DFT results

Formula, Space group, System, experiment, Method, Remark, Calculated band gap [eV]
rhombohedral Ga3Al2N3P2, "R3m, rhombohedral", -, -, HISS, -, 0.00
A15 V3Al, -, -0.75% [110] uniaxial strain, "unstrained V3Al (A15, Pm-3n): band gap 0 eV (a metal, no gap)", LDA, -, 0.00
hexagonal NiVP2, "P63/mmc, hexagonal", -, -, HSE, -, 0.00
rhombohedral Sc2S3, "R-3, rhombohedral", -, Sc2S3 (Fddd): band gap 2.8 eV, HSE, -, 2.44
SnGe3, P-4m2, "+1% biaxial strain in the (001) plane, other dimensions held", -, LDA, -, 0.00
3R-TaS2, -, "(0001) biaxial strain, ε = +1%", -, HSE06+D3(BJ), -, 0.00
tetragonal TaMoW6, "P4/mmm, tetragonal", -, -, WC, -, 0.00
PtCu2, Fm-3m, -, -, r²SCAN, -, 0.00
orthorhombic Cu2GeSSe2, "Imm2, orthorhombic", -, -, AM05, -, 0.00
2-MnP4, P-1, +2% biaxial strain in the (010) plane, "unstrained MnP4 (monoclinic 8-layer (8L), C2/c): band gap 0.28 eV (single crystal, thermal gap, twice the resistivity activation energy, resistivity vs temperature)", mTASK, -, 0.87
tetragonal Hf2Si, "I4/mcm, tetragonal", "(001) biaxial strain, ε = +1.2%", -, HSE, -, 0.00
monoclinic Be2Zn2Se3S, "Cm, monoclinic", -, -, DD-r²SCANH, -, 3.98
monoclinic Sn4PbGeSi2, "Cm, monoclinic", "(001) biaxial strain, ε = +3%", -, LDA, -, 0.00
trigonal Ga8TeSe7, "P3m1, trigonal", -, -, rVV10, -, 0.18
orthorhombic InGaNAs, "Pmc21, orthorhombic", -, -, LDA, -, 0.00
tetragonal ScNbGa, "P4/nmm, tetragonal", -, -, rev-vdW-DF2, doubtful: the cell isn't fully relaxed, 0.00
L10 VRh, -, -, -, rMS-RPBEl, -, 0.00
tetragonal K2TeBr4I2, "I4/m, tetragonal", "(001) biaxial strain, ε = -3%", -, TPSSh, -, 2.41
trigonal PtSnS2Te2, "P3m1, trigonal", -, -, HSE06+D3(BJ), -, 0.00
tetragonal Sc3InN4, "P4/mmm, tetragonal", +1% [001] uniaxial strain, -, HSE, -, 1.40
tetragonal BaInN, "P4/nmm, tetragonal", -, -, r²SCAN+rVV10, -, 0.00
hexagonal Au5Si, "P-62m, hexagonal", -, -, HISS+SOC, -, 0.00
trigonal CdGeTeO6, "P312, trigonal", -, -, r²SCAN+D3(BJ), -, 2.67
hexagonal SrPd2Al3, "P6/mmm, hexagonal", lattice fixed to that of SrCu2Al3, -, MS-B86bl, -, 0.00